First-principles data

Within DFT (r2SCAN), K2Al2Si3O10 (space group Fdd2) is found to have an electron density of states mass of 0.50 m_e, an effective density of conduction states at 300 K of 8.8e+18 per cm³, a distance to the next conduction band of 1.70 eV, a hole mass of 4.2 m_e, a hole density of states mass of 4.1 m_e and an effective density of valence states at 300 K of 2.1e+20 per cm³.
Within r²SCAN+rVV10, CsLiThS3 (space group No. 63) is found to have an electron density of states mass of 2.4 m_e, an effective density of conduction states at 300 K of 9.6e+19 per cm³, a distance to the next conduction band of 0.25 eV, a hole mass of 2.0 m_e, a hole density of states mass of 3.1 m_e and an effective density of valence states at 300 K of 1.3e+20 per cm³.
Within r²SCAN+rVV10, C8H6O5Zn (space group No. 15) is found to have an electron density of states mass of 15 m_e, an effective density of conduction states at 300 K of 1.5e+21 per cm³, a distance to the next conduction band of 0.00 eV, a hole mass of 2.1 m_e, a hole density of states mass of 3.5 m_e and an effective density of valence states at 300 K of 1.7e+20 per cm³.
Within r²SCAN+rVV10, Cs2Li2PbBr6 (space group No. 12) is found to have an electron density of states mass of 1.4 m_e, an effective density of conduction states at 300 K of 4.3e+19 per cm³, a distance to the next conduction band of 0.36 eV, a hole mass of 1.8 m_e, a hole density of states mass of 3.3 m_e and an effective density of valence states at 300 K of 1.5e+20 per cm³.
ScOsO4 (space group P21/c) was studied in DFT (r2SCAN), where its electron density of states mass equals 7.9 m_e, its effective density of conduction states at 300 K equals 5.5e+20 per cm³, its distance to the next conduction band of its spin equals 0.00 eV, its hole mass equals 1.9 m_e, its hole density of states mass equals 2.0 m_e and its effective density of valence states at 300 K equals 7.2e+19 per cm³.
Within DFT (r2SCAN), NaAgCaF4 (space group No. 74) is found to have an electron density of states mass of 0.69 m_e, an effective density of conduction states at 300 K of 1.4e+19 per cm³, a distance to the next conduction band of 3.24 eV, a hole mass of 12 m_e, a hole density of states mass of 9.4 m_e and an effective density of valence states at 300 K of 7.2e+20 per cm³.
Within DFT (r2SCAN), Pm(SeO3)F (space group P21/m) is found to have an electron density of states mass of 2.8 m_e, an effective density of conduction states at 300 K of 1.2e+20 per cm³, a distance to the next conduction band of 0.72 eV, a hole mass of 2.2 m_e, a hole density of states mass of 3.6 m_e and an effective density of valence states at 300 K of 1.7e+20 per cm³.
YAgSnS3 (space group No. 12) was studied in DFT (r2SCAN), where its electron density of states mass equals 0.31 m_e, its effective density of conduction states at 300 K equals 4.3e+18 per cm³, its distance to the next conduction band equals 0.63 eV, its hole mass equals 0.38 m_e, its hole density of states mass equals 0.41 m_e and its effective density of valence states at 300 K equals 6.5e+18 per cm³.
Within DFT (r2SCAN), Ba4Re2O9(BO3) (space group No. 8) is found to have an electron density of states mass of 3.2 m_e, an effective density of conduction states at 300 K of 1.5e+20 per cm³, a distance to the next conduction band of its spin of 0.20 eV, a hole mass of 22 m_e, a hole density of states mass of 11 m_e and an effective density of valence states at 300 K of 9.4e+20 per cm³.
Within r²SCAN+rVV10, PdRuBr6 (space group No. 12) is found to have an electron density of states mass of 4.5 m_e, an effective density of conduction states at 300 K of 2.4e+20 per cm³, a distance to the next conduction band of its spin of 0.02 eV, a hole mass of 1.0 m_e, a hole density of states mass of 4.5 m_e and an effective density of valence states at 300 K of 2.4e+20 per cm³.
Within r²SCAN+U, h-TmMnO3 is found to have an electron density of states mass of 1.1 m_e, an effective density of conduction states at 300 K of 2.9e+19 per cm³, a distance to the next conduction band of its spin of 0.00 eV, a distance to the conduction bottom of the other spin of 0.61 eV, a hole mass of 5.9 m_e and a hole density of states mass of 5.4 m_e.
Within r²SCAN+rVV10, YInTe2 (space group No. 38) is found to have an electron density of states mass of 0.51 m_e, an effective density of conduction states at 300 K of 9.1e+18 per cm³, a distance to the next conduction band of 0.75 eV, a hole mass of 0.14 m_e, a hole density of states mass of 0.51 m_e and an effective density of valence states at 300 K of 9.1e+18 per cm³.
chalcopyrite MgSnP2 was studied in DFT (r2SCAN), where its electron density of states mass equals 0.18 m_e, its effective density of conduction states at 300 K equals 1.9e+18 per cm³, its distance to the next conduction band equals 0.15 eV, its hole mass equals 0.62 m_e, its hole density of states mass equals 0.80 m_e and its effective density of valence states at 300 K equals 1.8e+19 per cm³.
Li5GaO4 (space group No. 59) was studied in DFT (r2SCAN), where its electron density of states mass equals 0.54 m_e, its effective density of conduction states at 300 K equals 1e+19 per cm³, its distance to the next conduction band equals 1.49 eV, its hole mass equals 2.2 m_e, its hole density of states mass equals 3.2 m_e and its effective density of valence states at 300 K equals 1.4e+20 per cm³.
Within DFT (r2SCAN), RbSc3O5 (space group Pnma) is found to have an electron density of states mass of 4.2 m_e, an effective density of conduction states at 300 K of 2.2e+20 per cm³, a distance to the next conduction band of 0.00 eV, a hole mass of 4.5 m_e, a hole density of states mass of 3.8 m_e and an effective density of valence states at 300 K of 1.9e+20 per cm³.
K2WSe4 (space group No. 62) was studied in r²SCAN+rVV10, where its electron density of states mass equals 1.0 m_e, its effective density of conduction states at 300 K equals 2.5e+19 per cm³, its distance to the next conduction band equals 0.20 eV, its hole mass equals 1.1 m_e, its hole density of states mass equals 1.4 m_e and its effective density of valence states at 300 K equals 4.3e+19 per cm³.
K3EuGe3O8(OH)2 (space group Pnma) was studied in DFT (r2SCAN), where its electron density of states mass equals 7.2 m_e, its effective density of conduction states at 300 K equals 4.9e+20 per cm³, its distance to the next conduction band of its spin equals 0.00 eV, its distance to the conduction bottom of the other spin equals 2.90 eV, its hole mass equals 12 m_e and its hole density of states mass equals 8.8 m_e.
Cs2GdErTe4 (space group No. 164) was studied in r²SCAN+rVV10, where its electron density of states mass equals 0.97 m_e, its effective density of conduction states at 300 K equals 2.4e+19 per cm³, its distance to the next conduction band of its spin equals 0.02 eV, its hole mass equals 0.68 m_e, its hole density of states mass equals 2.0 m_e and its effective density of valence states at 300 K equals 7.3e+19 per cm³.
Within r²SCAN+rVV10, C20H34N2NiO10 (space group No. 2) is found to have an electron density of states mass of 13 m_e, an effective density of conduction states at 300 K of 1.2e+21 per cm³, a distance to the next conduction band of its spin of 0.59 eV, a distance to the conduction bottom of the other spin of 0.00 eV, a hole density of states mass of 10 m_e and an effective density of valence states at 300 K of 8e+20 per cm³.
Within r²SCAN+rVV10, Ba5InTe6 (space group No. 12) is found to have an electron density of states mass of 8.5 m_e, an effective density of conduction states at 300 K of 6.2e+20 per cm³, a distance to the next conduction band of its spin of 1.08 eV, a hole mass of 5.7 m_e, a hole density of states mass of 6.0 m_e and an effective density of valence states at 300 K of 3.7e+20 per cm³.
Ba2PrSbO6 (space group No. 148) was studied in DFT (r2SCAN), where its electron density of states mass equals 1.2 m_e, its effective density of conduction states at 300 K equals 3.1e+19 per cm³, its distance to the next conduction band equals 0.60 eV, its hole mass equals 3.9 m_e, its hole density of states mass equals 11 m_e and its effective density of valence states at 300 K equals 9.2e+20 per cm³.
Within r²SCAN+rVV10, low-temperature orthorhombic ammonia borane (NH3BH3) is found to have an electron density of states mass of 2.5 m_e, an effective density of conduction states at 300 K of 9.8e+19 per cm³, a distance to the next conduction band of 0.00 eV, a hole mass of 2.1 m_e, a hole density of states mass of 2.1 m_e and an effective density of valence states at 300 K of 7.9e+19 per cm³.
KCdTiCl6 (space group No. 15) was studied in r²SCAN+U+rVV10, where its electron density of states mass equals 21 m_e, its effective density of conduction states at 300 K equals 2.4e+21 per cm³, its distance to the next conduction band of its spin equals 0.00 eV, its hole density of states mass equals 18 m_e, its effective density of valence states at 300 K equals 1.9e+21 per cm³ and its distance to the next valence band of its spin equals 0.00 eV.
Within DFT (r2SCAN), ThCN (space group No. 12) is found to have an electron density of states mass of 5.4 m_e, an effective density of conduction states at 300 K of 3.2e+20 per cm³, a distance to the next conduction band of 0.59 eV, a hole mass of 1.0 m_e, a hole density of states mass of 3.5 m_e and an effective density of valence states at 300 K of 1.7e+20 per cm³.